First-principles data

When MnCrSb2O8 (space group Cmmm, No. 65) is calculated with r2SCAN+U, the vibrational Helmholtz energy A_vib at 50 K is 76 meV atom⁻¹, the vibrational Helmholtz energy A_vib at 100 K is 75 meV atom⁻¹, the vibrational Helmholtz energy A_vib at 200 K is 68 meV atom⁻¹, the vibrational Helmholtz energy A_vib at 298 K is 56 meV atom⁻¹, the vibrational Helmholtz energy A_vib at 600 K is -18 meV atom⁻¹ and the vibrational Helmholtz energy A_vib at 1000 K is -171 meV atom⁻¹.
We ran r2SCAN + SOC on p-type conduction in Rb2KInF6 (space group I4/m, No. 87) (remark: The holes are so heavy that they may hop rather than move in bands, which the calculation assumes) and found that its Seebeck coefficient at 600 K and a carrier concentration of 1e+18 cm⁻³ is 880 uV/K, its Seebeck coefficient at 600 K and a carrier concentration of 1e+19 cm⁻³ is 681 uV/K, its Seebeck coefficient at 600 K and a carrier concentration of 1e+20 cm⁻³ is 483 uV/K and its Seebeck coefficient at 600 K and a carrier concentration of 1e+21 cm⁻³ is 284 uV/K.
We ran r2SCAN on ZnIn2SnO6 (space group R3, No. 146) and found that its phonon cut-off frequency ν_max is 653 cm-1, its highest zone-centre LO frequency is 651 cm-1, its average phonon frequency ⟨ω⟩ is 334 cm-1, its ΘD from the first moment of the phonon DOS is 641 K, its max. phononic bandgap width is 13 cm-1 and its phonon zero-point energy EZP is 62.1 meV atom⁻¹.
When CoAuF6 (space group P-1, No. 2) is calculated with r2SCAN+U+rVV10, the vibrational Helmholtz energy A_vib at 50 K is 53 meV atom⁻¹, the vibrational Helmholtz energy A_vib at 100 K is 51 meV atom⁻¹, the vibrational Helmholtz energy A_vib at 200 K is 37 meV atom⁻¹, the vibrational Helmholtz energy A_vib at 298 K is 14 meV atom⁻¹, the vibrational Helmholtz energy A_vib at 600 K is -93 meV atom⁻¹ and the vibrational Helmholtz energy A_vib at 1000 K is -291 meV atom⁻¹.
When AgScTe2 (space group P-3m1, No. 164) is calculated with r2SCAN and r2SCAN+rVV10, the static dielectric constant κ is 25.4.
We ran r2SCAN+rVV10 on InNbF5 (space group Imma) and found that its first-neighbor distance r(Nb–F) is 1.94 Å and its first-neighbor distance r(In–F) is 2.49 Å.
We ran r2SCAN + SOC on electrons in spinel ZnGa2O4 (space group Fd-3m) and found that its Seebeck coefficient at room temperature and a carrier concentration of 1e+18 cm⁻³ is -324 uV/K, its Seebeck coefficient at room temperature and a carrier concentration of 1e+19 cm⁻³ is -144 uV/K and its Seebeck coefficient at room temperature and a carrier concentration of 1e+20 cm⁻³ is -39 uV/K.
We ran r2SCAN+rVV10 and r2SCAN on 3R-WSe2 (space group R3m) and found that its elastic stiffness C11 is 204 GPa, its elastic stiffness C12 is 43.1 GPa, its elastic stiffness C13 is 13.5 GPa, its elastic stiffness C33 is 43.6 GPa, its elastic stiffness C44 is 14.3 GPa and its elastic stiffness C14 is 3.5 GPa.
We ran r2SCAN+rVV10 and r2SCAN on defect stannite ZnIn2Se4 (space group I-42m) and found that its max. thickness-shear k² is 1.9 %, its highest transverse thin-film piezoelectric coefficient e31,f is 0.23 C/m² and its maximum energy harvesting figure of merit is 0.59 GPa.
We ran r2SCAN on double perovskite Ca2ScNbO6 and found that its formation energy is -3.42 eV per atom.
When YAsP4 (space group P2_1/m, No. 11) is calculated with r2SCAN, the Y a-axis RMS displacement at 298 K is 0.089 Å, the u_rms(Y) along b at 298 K is 0.079 Å, the r.m.s. amplitude of thermal vibration of Y along the c-axis at T = 298 K is 0.075 Å, the As a-axis RMS displacement at 298 K is 0.089 Å, the u_rms(As) along b at 298 K is 0.083 Å and the r.m.s. amplitude of thermal vibration of As along the c-axis at T = 298 K is 0.084 Å.
We ran r2SCAN+U on CuCoCrO4 (space group P4_122, No. 91) and found that its average on-site IFC (Cu) is 129 N/m, its average on-site IFC (Co) is 472 N/m, its average on-site IFC (Cr) is 371 N/m and its average on-site IFC (O) is 252 N/m.
When Pb2Pd(SeO3)2Cl2 (space group P2_1/c, No. 14) is calculated with r2SCAN, the electron Fröhlich coupling constant is 4.43, the stabilisation energy of the electron polaron is 131 meV, the polaron mass for electrons is 4.4 m_0, the hole polaron coupling constant (Froehlich alpha) is 4.48, the binding energy of the hole polaron is 133 meV and the m_pol (holes) is 4.6 m_0.
We ran HSE06 + SOC on conduction electrons in ordered CaGe0.5Si0.5N2 (space group I-4, No. 82) and found that its peak relaxation-time-normalized power factor at room temperature is 16 ×10¹⁰ W/(m K² s), its peak relaxation-time-normalized power factor at 600 K is 30 ×10¹⁰ W/(m K² s) and its peak relaxation-time-normalized power factor at 900 K is 39 ×10¹⁰ W/(m K² s).
When Pa3P4 (space group I-43d) is calculated with r2SCAN, the computed band-gap energy is 0.00 eV.
We ran r2SCAN on Mg2Sn3O8 (space group P6_3mc, No. 186) and found that its highest linear electro-optical (Pockels) coefficient is 1.19 pm/V, its largest EO figure of merit n³r is 6.44 pm/V and its highest n³r normalized by the relative permittivity in the field direction is 0.76 pm/V.